Calculations on a Ti atom (in I3Ti; bonded to 3 I, and to 4 Rh of the surface) of reacted TiI4 (split into I3Ti (on Rh) and I (on Rh)) on bare Rh(111) slab (coverage 1.01 × 10¹⁴ cm⁻²) with r2SCAN+rVV10 (remark: other products may be lower) yield a shortest bond length Ti-I of 2.75 Å, a longest bond length Ti-I of 3.01 Å, a shortest bond length Ti-Rh (to the surface) of 2.22 Å, a longest bond length Ti-Rh (to the surface) of 3.03 Å and a height above the adsorbate-free surface's top heavy atom of 1.8 Å.
With r2SCAN+rVV10, we obtain for a surface O atom (bonded to 2 Hf, and to C of the adsorbate; level with the adsorbate-free surface's top heavy atom) beside intact adsorbed EtCOOH on HfO$_2$(-111) (monoclinic, clean surface) (coverage 0.76 × 10¹⁴ cm⁻²) (remark: at best metastable, as a reacted form is lower; a bond of the surface opens) a shortest bond length O-Hf of 2.14 Å, a longest bond length O-Hf of 2.19 Å and a bond length O-C (to the adsorbate) of 1.42 Å.
With r²SCAN, we obtain for an O atom (bonded to 1 Ga and 3 Zn; 3.96 Å from the defect) at an O vacancy (charge +2; the missing O was bonded to 2 Ga and 1 Zn; nearest metals Ga at 1.9 Å, Zn at 2.6 Å, Ga at 2.6 Å, Ga at 3.3 Å and Zn at 3.4 Å) in amorphous In-Ga-Zn oxide (In:Ga:Zn = 1:3:2) (remark: such values missed their lab check; a learned potential made the glass) a quadrupole coupling C_Q of ¹⁷O of 3.78 MHz and a field-gradient asymmetry η of 0.39.
Calculations on the TiO$_2$-terminated (001) face of tetragonal SrTiO$_3$, bare to begin with, after each of 5.0 O per nm² is replaced by 2 Br (1.21 nm² supercell) with rev-vdW-DF2//r2SCAN+rVV10 (remark: a rebuilt layer, which a real surface needn't reach) yield a shift of the vacuum level from the unmodified surface (against the potential deep in the slab) of 0.88 eV.
Calculations on O on N's site with added H near the interface of pseudomorphic Al0.25Ga0.75N on GaN(0001) (at a depth of 4.2 Å in GaN, measured from interface 1 between its Ga face (0001) and Al$_{0.25}$Ga$_{0.75}$N) with HSE06 (remark: one site in one model; the passivant doesn't stay bonded at the defect; this method missed its lab check) yield a transition level above valence band of GaN (+2/0) of 2.32 eV.
Calculations on the band of the torsion of OH bonded to Hf (one mode per cell) at the reacting site after the step O-HfI3* + H2O → O-HfI2(OH)* + HI (earlier: HfI4 binds at O-H and loses I as HI) on α-cristobalite SiO$_2$(101) surface with 4.9 single silanol groups per nm² (1.6 nm² surface cell) with r2SCAN+rVV10 (remark: such values missed their lab check in r2SCAN+rVV10; the product may have lower forms; less sure, as it couples to atoms that were held) yield a harmonic wavenumber of 369 cm-1.
Calculations on Y substituting for Hf in a stack of amorphous HfO$_2$ sandwiched between TiN(001) electrodes, with 5.2 nm⁻² of excess O (2.8 Å from the outermost atomic plane of the electrode at interface 1, coordinated by 1 N and 7 O, 8.6×10¹³ cm⁻²) with LAK (remark: one site in one model; not checked against measurements) yield a formation energy at the electrode's Fermi level (against hcp Y and hcp Hf) of -0.09 eV.
With r2SCAN+rVV10 on rev-vdW-DF2 geometries, we obtain for an ordered monolayer of the amine C18H39N (R-NH2 → RNH2*, R = octadecyl) on adsorbate-free Pd(111) surface (remark: not checked against measurements; r2SCAN+rVV10's magnetism here may be an artefact; a small difference, which magnifies errors) a reaction energy per added molecule (on going from 3.81 to 4.36 per nm², negative if favourable) of -1.6 eV and a reaction energy per added molecule (on going from 4.36 to 5.09 per nm², negative if favourable) of -1.2 eV.
Calculations on the V_Si–P complex in vanadium disilicide (P6$_2$22, hexagonal) (P with 5 V and 9 Si neighbors, including Si vacancy formation, chemical potentials from gaseous P2 for P and the pure element for Si) with PBEsol on rescaled r2SCAN geometries (remark: not checked against measurements) yield a solution energy (without zero-point energy) of -1.27 eV and a solution energy (with zero-point energy from r2SCAN) of -1.23 eV.
With r2SCAN on HSE06 geometries, we obtain for the scandium-chlorine pair (Sc$_{Si}$–Cl$_{C}$) in 4H-carborundum (P6$_3$mc, hexagonal) (4H polytype, charge +1, spin 1/2, on the quasi-cubic site of C and the quasi-cubic site of Si, about Cs symmetry, nucleus: Sc with 4 C at 2.06 to 2.36 Å and 1 Cl at 2.49 Å, part of the defect, 4.11 Å from the atom with the most spin) (remark: not checked against measurements) a quadrupole coupling eQVzz/h of ⁴⁵Sc of -42.4 MHz.
With r2SCAN on r2SCAN+rVV10 geometries, we obtain for a surface Sn atom (bonded to 5 O, and to F of the adsorbate; 1.5 Å below the adsorbate-free surface's top heavy atom) beside reacted MoF6 (split into F5Mo (on O and Sn) and F (on Sn)) on bare rutile SnO2(110) (coverage 0.78 per nm²) (remark: other products may be lower) a Bader charge of Sn (ground state) of 2.58 e.
Calculations on Cu diffusion along the fcc-Ir (001) Σ5 twist grain boundary with r²SCAN (remark: this method missed its lab check) yield an activation energy including any defect formation (along [310]) of 2.41 eV, an activation energy including any defect formation (along [-130]) of 2.43 eV, an activation energy in the easiest direction minus the bulk's of -1.61 eV and an activation energy in the easiest direction minus the bulk's, plus the segregation energy of -1.87 eV.